When a $\mathrm{S_{C}}$ center in Si$_2$CGe (P3m1) (1/9 substitution) is calculated with GFN1-xTB (tight binding), the mean density of states in a window of roughly ±0.4 eV centred on E$_F$ is 0.234 states/eV per atom.
When rock-salt GeTe (1 0 0) (6.0 Å thick film) is calculated with rVV10 (remark: doubtful: the cells may differ in a second way, such as a distortion that only some of them made, so their differences needn't come from the stated change), the ionization potential is 4.11 eV.
We ran MS2 on rock-salt MgS (0 0 1) (Fm$\bar{3}$m) (10.4 Å thick film) and found that its ionization potential is 5.76 eV.
We ran AM05 on the (10$\bar{1}$0) surface plane of InGa$_2$P$_3$ (indium gallium phosphide) (P6$_3$mc) (10.2 Å thick film) (remark: doubtful: it includes the strain energy of another functional's geometry) and found that its surface energy per unit area is 0.60 J/m^2.
When a $\mathrm{Bi_{Si}}$ center (site 1 of 2) in alpha-Si$_3$N$_4$ (1/12 substitution) is calculated with MACE-MPA-0+D3(BJ) (machine-learned potential), the energy of substitution is 7.24 eV.
We ran PET-OMAD-S (machine-learned potential) on intermetallic PdAuPb$_4$ (I422) and found that its formation energy is -0.14 eV/atom.
We ran DFT-LDA on a 2D form of Bi$_2$Te$_3$ (bismuth telluride) (R$\bar{3}$m) (3-layer stack) and found that its CBM effective mass is 0.07 m0.
We ran HSE03 on a two-dimensional crystal of SSb2SeTe (R3m, no. 160) (thickness of 3 layers) (remark: doubtful) and found that its ionization potential is 5.06 eV.